Computed values

Task: estimate the DFT-r2SCAN result for MoSi2-type Au2Al (I4/mmm) (+3% biaxial strain in the (110) plane, other dimensions held).
Answer: average nearest-neighbor distance 2.748 angstrom, min. Al–1NN distance 2.748 angstrom and d_max from Al to its first coordination shell 3.395 angstrom

Q: What does r²SCAN+rVV10 give for GeSe₂ (germanium diselenide) (P6₃mc, #186) (keeping the SnSe₂ lattice)?
A: The average nearest-neighbor distance is 2.638 angstrom and the average distance from the Ge site to its 6 nearest neighbors is 2.639 angstrom.